Compound & Case & Functional & Remark & Result \\
\hline
the reaction Ni(cyclo[CCHCHCHCH])(Cp)* → Ni(Cp)* + cyclo[CCHCHCHCH]* on Ni(111) & - & harmonic transition-state theory on optB88-vdW//rev-vdW-DF2 & the same calculation in rev-vdW-DF2 missed its lab check on barriers; an adsorbate's ring lies on the surface, and has nearly left its metal; no saddle, and the path may rise further & log10 of the forward rate constant in s⁻¹ (200 °C) 4.1; log10 of the forward rate constant in s⁻¹ (300 °C) 5.6; log10 of the forward rate constant in s⁻¹ (400 °C) 6.6 \\
the gas-phase protolysis SiH(OCH3)3 + H2 → SiH2(OCH3)2 + CH3OH & - & PW6B95-D3(BJ)//ωB97X-D3(BJ) & the same calculation in ωB97M-V missed its lab check on activation energies & activation enthalpy at 298 K (from separated reactants, singlet path) 213.9 kJ/mol \\
Sb_Ti defect at a depth of 4.6 Å in Si/Ti-terminated C54-TiSi$_2$(131) & axes a < b < c & RPBE on rescaled rev-vdW-DF2 geometries & the same calculation in rev-vdW-DF2 missed its lab check on pure metals & substitution energy (Sb taken from gaseous SbH3 minus 3/2 H2, Ti returned to solid Ti) 3.47 eV \\
bare SnO$_2$(110) in the rutile structure & ordered monolayer of the sulfonic acid C10H5F17O3S (R-SO3H → RSO3* + H*, R = 1H,1H,2H,2H-perfluorodecyl, H* on a surface anion) & rev-vdW-DF2 & not checked against measurements; sensitive to the slab's thickness; a small difference, which magnifies errors & reaction energy per added molecule (on going from 1.86 to 2.33 per nm², negative if favourable) -3.8 eV; reaction energy per added molecule (on going from 2.33 to 3.11 per nm², negative if favourable) -1.7 eV \\
amorphous Ga-Zn-O with Ga:Zn = 1:5 & H atom (neighbours Zn at 1.67 Å (which has 3 O), Zn at 1.74 Å (4 O), Zn at 2.22 Å (4 O); nearest O at 2.41 and 2.65 Å) at interstitial H (charge -1; as H on metal; nearest metals Zn at 1.7 Å, Zn at 1.7 Å, Zn at 2.2 Å, Zn at 2.8 Å and Zn at 3.4 Å) & r²SCAN & such values missed their lab check, which had only other elements; a learned potential made the glass; usually not the lowest form at this charge & quadrupole coupling C_Q of ²H 0.052 MHz; field-gradient asymmetry η 0.26 \\
Hf(NMe2)4 adsorbed on bare β-Si3N4(10-10) & coverage 0.76 per nm², intact & r2SCAN+rVV10 & not checked against measurements; at best metastable, as a reacted form is lower in r2SCAN+rVV10; a bond of the surface opens & adsorption energy (negative if bound) -5.01 eV \\
second transition state in the aqueous cleavage of the Si-C bond of SiF3-C6H5 (a cluster model of a low-k film, as made or after a plasma) by F⁻ & 3 further explicit waters, etchant at 1 mol/L, associative path; at this point: Si-O forms & B3LYP-D4/C-PCM & - & Si-C distance (bond to the leaving group) 1.868 Å; magnitude of the imaginary frequency 48 cm-1; Si-O distance (forming bond) 2.939 Å; angle between the forming bond and the bond to the leaving group 178 degrees \\
reactant complex of the gas-phase ligand exchange Hf(N(CH3)2)3Cp + Zn(C2H5)2 → Hf(N(CH3)2)2(C2H5)Cp + Zn(N(CH3)2)(C2H5) & singlet & PBE0-D3(BJ)//ωB97X-D3(BJ) & not checked against measurements & enthalpy at 298 K relative to the separated reactants -35.9 kJ/mol \\
Pd_4 adsorbed on the (2×1) O/W(110) surface with 0.50 ML O in triply coordinated sites & lowest flat-lying form & r2SCAN+rVV10 & - & shortest Pd-Pd distance within the cluster 2.45 Å; shortest distance to a surface O atom 2.15 Å; net Bader charge on the cluster -0.69 e; net Hirshfeld spin moment on the cluster 0.0 μB; adhesion energy against the free cluster frozen in this shape (positive if bound) 10.59 eV \\
bare Ta(110) slab & C atom (in CO; bonded to O, and to 3 Ta of the surface) of reacted CO2 (split into CO (on Ta) and O (on Ta)), coverage 0.81 per nm² & PBEsol ΔSCF on r2SCAN+rVV10 geometries & not checked against measurements; other products may be lower & core-level C 1s binding-energy shift (relative to C bonded to 2 O in gaseous CO2, after adding the adsorbate-free surface's work function) -8.35 eV \\
bilayer of BiTeI (Te-Bi-I from the bottom) on BiTeI (I-Bi-Te from the bottom) midway between AcB CbA and AcB AcB stacking & sites lettered from the bottom, anions in capitals & LDA & not checked against measurements & energy relative to AcB CbA stacking 10.21 meV per unit cell; interlayer spacing between the facing atomic planes 3.080 Å \\
bare molybdenum (110) substrate & band of the bend of CH bonded to two C and two Mo (mixed with the bend of CH bonded to two C and Mo; C-C stretch of CH bonded to two C and Mo; the 4th highest in wavenumber of 7 such; 2 modes per cell) at the reacting site after the step RuCp2 → Ru(C5H5)* + C5H5*, 1.1 nm² cell & GGA-PBEsol & such values missed their lab check in r2SCAN+rVV10; the product may have lower forms & harmonic wavenumber (intensity-weighted mean) 1005 cm-1 \\